r2SCAN gives the (001) surface of CaPbO3 (Pnma) (ending in 2 O over O) an outer atoms move out from slab middle (O) of -0.26 Å.
r2SCAN gives the (114) surface of Nd4PdO7 (P-1) (ending in O over Nd4PdO5) an outer atoms move out from slab middle (O) of -0.46 Å.
r2SCAN+rVV10 predicts that the (131) face of Y₆Se₅ (C2/m, No. 12) (outermost layer Y₆Se₅, subsurface Y₆Se₅) has an outer atoms move out from slab middle (Se) of 0.29 Å.
r2SCAN gives the (110) surface of KCr4O8 (I4/m) (ending in half a plane of K over O) an outer atoms move out from slab middle (K) of -0.31 Å.
r2SCAN predicts that the (100) face of Ag₃RuSc₂ (P4/mmm, No. 123) (outermost layer half a layer of Sc₂Ag, subsurface RuAg₂) has an outer atoms move out from slab middle (Sc) of -0.23 Å and an outer atoms move out from slab middle (Ag) of -0.12 Å.
r2SCAN gives the (11-20) face of 3R-AlCuO₂ (outermost layer AlCuO2, subsurface AlCuO2) an outer atoms move out from slab middle (Cu) of -0.03 Å, an outer atoms move out from slab middle (O) of 0.04 Å and an outer atoms move out from slab middle (Al) of -0.22 Å.
r2SCAN gives the (211) surface of A15 V3As (Pm-3n) (ending in V over VAs) an outer atoms move out from slab middle (V) of -0.23 Å.
r2SCAN gives the (011) face of BeB₂C₂ (Pmmn, No. 59) (outermost layer 2 C, subsurface Be) an outer atoms move out from slab middle (C) of -0.35 Å.
r2SCAN gives the (101) face of Ga₂Sc₆CO (P4/mmm, No. 123) (outermost layer half a layer of Sc₂O, subsurface ScGa) an outer atoms move out from slab middle (Sc) of -0.19 Å and an outer atoms move out from slab middle (O) of -0.27 Å.
r2SCAN gives the (010) face of Ag₂GeS₃ (Cc, No. 9) (outermost layer Ag, subsurface S) an outer atoms move out from slab middle (Ag) of -0.70 Å.
r2SCAN gives the (100) surface of BeCdSi2P4 (I-4) (ending in 2 P over BeCdSi2) an outer atoms move out from slab middle (P) of -0.12 Å.
r2SCAN+rVV10 gives the (111) face of C₉H₇NaO₇ (P-1, No. 2) (outermost layer H, subsurface H (out of HO), NaC₂, O (out of HO) and O) an outer atoms move out from slab middle (H) of -0.03 Å.
r2SCAN gives the (100) face of SrB₆ (Pm-3m, No. 221) (outermost layer half a layer of Sr, subsurface B) an outer atoms move out from slab middle (Sr) of -0.22 Å.
r2SCAN gives the (110) face of Ga₂Ca₃P₄ (C2/c, No. 15) (outermost layer Ca, subsurface P) an outer atoms move out from slab middle (Ca) of -0.20 Å.
r2SCAN gives the (110) face of W5Si3-type Cr₅Si₃ (outermost layer half a layer of Si, subsurface 2 Cr) an outer atoms move out from slab middle (Si) of 0.13 Å.
r2SCAN predicts that the (010) surface of BiRhO3 (Pnma) (ending in half a plane of BiO over O) has an outer atoms move out from slab middle (Bi) of -0.28 Å and an outer atoms move out from slab middle (O) of -0.09 Å.
r2SCAN predicts that the (10-10) surface of Sc3Mg2In (P-3m1) (ending in ScMg over ScIn) has an outer atoms move out from slab middle (Mg) of 0.00 Å and an outer atoms move out from slab middle (Sc) of -0.21 Å.
r2SCAN+rVV10 predicts that the (0001) surface of Y3C2 (P-3m1) (ending in Y over C) has an outer atoms move out from slab middle (Y) of -0.05 Å.
r2SCAN gives the (10-11) face of CuRh₄Sc₃ (R-3m, No. 166) (outermost layer half a layer of Cu, subsurface Rh) an outer atoms move out from slab middle (Cu) of -0.25 Å.
r2SCAN gives the (100) face of Hg₂P₃Cl (C2/c, No. 15) (outermost layer Hg, subsurface P) an outer atoms move out from slab middle (Hg) of -0.87 Å.
r2SCAN predicts that the (010) face of AlBiSr₃O₆ (P2₁/c, No. 14) (outermost layer O, subsurface SrBi) has an outer atoms move out from slab middle (O) of -0.25 Å.
r2SCAN+rVV10 predicts that the (100) surface of Zn2Sn2As3P (C2) (ending in half a plane of As over ZnSn) has an outer atoms move out from slab middle (As) of 0.07 Å.
r2SCAN predicts that the (110) face of L12 InPt₃ (Pm-3m, No. 221) (outermost layer half a layer of PtIn, subsurface 2 Pt) has an outer atoms move out from slab middle (Pt) of -0.24 Å and an outer atoms move out from slab middle (In) of -0.01 Å.
r2SCAN+U gives the (10-1) face of CoTi₂O₁₀P₂ (P2₁/c, No. 14) (outermost layer O, subsurface O, O, half a layer of P, O, O and Ti) an outer atoms move out from slab middle (O) of 0.25 Å.
r2SCAN predicts that the (001) face of PdUGe (Pnma, No. 62) (outermost layer PdGe, subsurface U) has an outer atoms move out from slab middle (Ge) of -0.01 Å and an outer atoms move out from slab middle (Pd) of -0.21 Å.
r2SCAN predicts that the (110) face of white tin (Sn) (outermost layer Sn, subsurface Sn) has an outer atoms move out from slab middle (Sn) of -0.01 Å.
r2SCAN+rVV10 predicts that the (001) face of ZnSrSb₂ (Pnma, No. 62) (outermost layer ZnSrSb2, subsurface ZnSrSb2) has an outer atoms move out from slab middle (Sr) of -0.24 Å and an outer atoms move out from slab middle (Zn) of -0.61 Å.
r2SCAN gives the (101) face of Rh₂SrGe₂ (I4/mmm, No. 139) (outermost layer Ge, subsurface Rh) an outer atoms move out from slab middle (Ge) of 0.04 Å.
r2SCAN gives the (100) face of Sn₂Zn₃Ru₂ (Pnma, No. 62) (outermost layer RuZn, subsurface Zn) an outer atoms move out from slab middle (Ru) of -0.21 Å and an outer atoms move out from slab middle (Zn) of -0.33 Å.
r2SCAN gives the (001) face of Y₄BaS₆ (Cmcm, No. 63) (outermost layer half a layer of BaS, subsurface S) an outer atoms move out from slab middle (Ba) of -0.28 Å and an outer atoms move out from slab middle (S) of 0.09 Å.
r2SCAN predicts that the (131) face of CrSc₂C₃ (Pbam, No. 55) (outermost layer C, subsurface CrC₂) has an outer atoms move out from slab middle (C) of -0.27 Å.
r2SCAN predicts that the (100) face of B11 AgZr (P4/nmm, No. 129) (outermost layer half a layer of AgZr, subsurface AgZr) has an outer atoms move out from slab middle (Zr) of -0.22 Å and an outer atoms move out from slab middle (Ag) of -0.09 Å.